- Ti₅Se₃S (Cm, #8): optB88-vdW (remark: doubtful: it includes the strain energy of another functional's geometry) formation energy -1.17 eV per atom
- CaAs (Fm-3m, #225): GGA-PBEsol formation energy -0.76 eV per atom
- Zn₅OTe₄ (I-4, #82): r²SCAN formation energy -0.69 eV per atom
- InRu₄Lu₅ (P4/mmm, #123): r2SCAN-L formation energy -0.49 eV per atom
- FeV₃N (Cmcm, #63): r2SCAN+rVV10 (remark: doubtful: it includes the strain energy of another functional's geometry) formation energy -0.59 eV per atom
- AlIrFe₆ (R-3m, #166): PET-OMat-S (machine-learned potential) formation energy -0.12 eV per atom
- GaRu₂La (Cmcm, #63): PET-MAD-S 1.6 (machine-learned potential) (remark: doubtful: it relaxed to a cell whose proportions differ from the given one's by over 8%) formation energy -0.33 eV per atom
- TiCs₂F₂Br₂Cl₂ (Fmmm, #69): BLYP (remark: doubtful: it includes the strain energy of another functional's geometry) formation energy -2.47 eV per atom
- In5Al2Sb7 (I-4m2): GGA-PBEsol formation energy -0.08 eV per atom
- Fe₆O (P-31m, #162): TM formation energy -0.09 eV per atom
- Cs4CdZnPb2 (C2/m): revTPSS (remark: doubtful: it includes the strain energy of another functional's geometry) formation energy -0.07 eV per atom
- BiAuS₂ (R-3m, #166): SevenNet-0 (machine-learned potential) formation energy -0.06 eV per atom